formula & symmetry & case & functional & remark & segregation energy per Mn atom from the bulk to the relaxed fracture surface (negative for an embrittler) [eV] & relative shift of the relaxed separation work from the pure-crystal value [%] & Griffith work of fracture after relaxation (both fracture surfaces together) [J/m²] \\
\hline
CoSi2 & Fm-3m & cleavage through a sheet of Mn on Co sites in the (111) plane, fluorite-type structure, 2.05 Mn per nm² or 1 per 4 primitive cells of the plane, neutral cell, cut between atomic planes 1.53 Å apart, with Si outermost on both sides & r2SCAN+rVV10 on r2SCAN geometries & not checked against measurements & -0.39 & -3.3 & 3.71 \\